Simulation summary

r²SCAN+D3(BJ) gives substitutional Ca on the Bi site (site 2 of 2) in Bi3Se4 [R-3m] (1 in 12) a density of states within about 0.4 eV of the Fermi level of 0.302 states/eV per atom. GGA-PBEsol gives a neutral vacancy on the Ba sublattice in Ga4InAu3Ba2 [P-4m2] (30-atom cell) a density of states within about 0.4 eV of the Fermi level of 0.509 states/eV per atom. HSE predicts that GaRu4Zr3 [R-3m] has a density of states within about 0.4 eV of the Fermi level of 0.322 states/eV per atom. GGA-PBEsol predicts that Sc2Te [C2/m] has a density of states within about 0.4 eV of the Fermi level of 1.029 states/eV per atom, a shear modulus (Hill average) of 26.96 GPa, a Young's modulus (Hill average) of 68.08 GPa, a Poisson's ratio (Hill average) of 0.263, a longitudinal speed of sound in a polycrystal of 4.205 km/s and a transverse speed of sound in a polycrystal of 2.385 km/s. HSEsol gives a neutral vacancy on the Zr sublattice (14-fold site) in GaZr2 [P63/mmc] (36-atom cell) a density of states within about 0.4 eV of the Fermi level of 0.677 states/eV per atom. GGA-PBEsol gives substitutional Ni on the Si site (6-fold site) in CoTiSi4 [R-3m] (1 in 16) a density of states within about 0.4 eV of the Fermi level of 0.449 states/eV per atom. r²SCAN gives substitutional Ag on the Pt site (site 2 of 3) in Pt3CoTi4Si4 [Pm] (1 in 6) a density of states within about 0.4 eV of the Fermi level of 0.498 states/eV per atom. GGA-PBEsol gives substitutional Lu on the Cr site (3-fold site) in Cr23C6 [Fm-3m] (1 in 23) a density of states within about 0.4 eV of the Fermi level of 0.834 states/eV per atom. r²SCAN+SOC gives a neutral vacancy on the Mo sublattice (site 2 of 2) in ZnMo2O4 [P-1] (42-atom cell) a density of states within about 0.4 eV of the Fermi level of 0.245 states/eV per atom. Experimentally, Pt3Mn (Pm-3m) has an ordered moment of 3.6 μB (Cu3Au type, for Mn, 77 K, neutron diffraction and magnetization). r²SCAN predicts that Cu3Au-type Pt3Mn has a density of states within about 0.4 eV of the Fermi level of 0.682 states/eV per atom and a largest spin moment on one atom of 4.120 μB. rVV10 predicts that 2H-TaS2 [P63/mmc] has a density of states within about 0.4 eV of the Fermi level of 0.658 states/eV per atom. r²SCAN predicts that a neutral Ga-on-La antisite (8-fold site) in Ga4YLa3 [P4/mmm] (32-atom cell) has a density of states within about 0.4 eV of the Fermi level of 0.611 states/eV per atom.